Crystal, Symmetry, Case, Functional, Remark, Result
Sr2Pt4Si3, "C2, #5", "neutral Si_Pt defect (3-fold site), simulation box of 36 atoms", HISS, -, density of states within about 0.4 eV of the Fermi energy 0.383 states/eV per atom
CaMgAg5, "I-4m2, #119", -, HSE06, -, density of states within about 0.4 eV of the Fermi energy 0.291 states/eV per atom
SrIr5Zn7, "C2, #5", -, PBEsol, -, density of states within about 0.4 eV of the Fermi energy 0.580 states/eV per atom
NiAg5Cu6Sn4, "Pm, #6", "neutral V_Sn defect (next to 8 Ag and 4 Cu), simulation box of 32 atoms", HSEsol, -, density of states within about 0.4 eV of the Fermi energy 0.267 states/eV per atom
Hf4NbCN4, R3m, -, TM, -, density of states within about 0.4 eV of the Fermi energy 0.325 states/eV per atom
Hf2Zr3C2N3, "R3m, #160", "F_C defect (next to 3 Hf and 3 Zr), site fraction 1/8", vdW-DF-cx, -, density of states within about 0.4 eV of the Fermi energy 0.285 states/eV per atom
ZrNi4P2, "P4_2/mnm, #136", -, HSE06, -, density of states within about 0.4 eV of the Fermi energy 0.498 states/eV per atom
SrPd2Bi, R-3m, "neutral Sr vacancy, 32-atom cell", PBEsol, -, density of states within about 0.4 eV of the Fermi energy 0.493 states/eV per atom
Co2Ni3Si10, I4/mmm, -, rVV10, -, density of states within about 0.4 eV of the Fermi energy 0.184 states/eV per atom
W2MoReS8, "Imm2, #44", "neutral Re_W defect, simulation box of 24 atoms", r²SCAN+SOC, "doubtful: the cells may differ in a second way, such as a distortion that only some of them made, so their differences needn't come from the stated change", density of states within about 0.4 eV of the Fermi energy 0.366 states/eV per atom
Au4AgIn, C2/m, -, N12, -, density of states within about 0.4 eV of the Fermi energy 0.288 states/eV per atom
ZnPbTi4N2, P-6m2, "neutral Ti vacancy (site 1 of 2), 32-atom cell", HISS, -, density of states within about 0.4 eV of the Fermi energy 0.418 states/eV per atom
Cu2GeS3, "Imm2, #44", -, PBEsol, -, density of states within about 0.4 eV of the Fermi energy 0.140 states/eV per atom
La2Ni4AuSb3, "P-4m2, #115", "Hg_Au defect, site fraction 1/4", r²SCAN+rVV10, -, density of states within about 0.4 eV of the Fermi energy 0.539 states/eV per atom
BaCaCuBiO5, "P4mm, #99", -, r²SCAN, -, density of states within about 0.4 eV of the Fermi energy 0.197 states/eV per atom; max. atomic spin moment m_s 0.000 μ_B
Ti3Nb2Al2C3, "R-3m, #166", "neutral V_Al defect, simulation box of 40 atoms", HSE06, -, density of states within about 0.4 eV of the Fermi energy 0.308 states/eV per atom